RuAl (ruthenium monoaluminide) in Pm-3m, in tension along [100], other stresses relaxed by r2SCAN meta-GGA -> shortest Ru-Ru distance (among the unstrained crystal's neighbours, at the highest stress) 2.85 Å, longest Ru-Ru distance (among the unstrained crystal's neighbours, at the highest stress) 3.47 Å, shortest Al-Al distance (among the unstrained crystal's neighbours, at the highest stress) 2.85 Å, longest Al-Al distance (among the unstrained crystal's neighbours, at the highest stress) 3.47 Å, shortest Ru-Al distance (among the unstrained crystal's neighbours, at the highest stress) 2.66 Å, longest Ru-Al distance (among the unstrained crystal's neighbours, at the highest stress) 2.66 Å
[1-210]-tilt symmetric grain boundary on (10-12) in hcp-Ru by r2SCAN meta-GGA -> shortest Ru-Ru distance 2.53 Å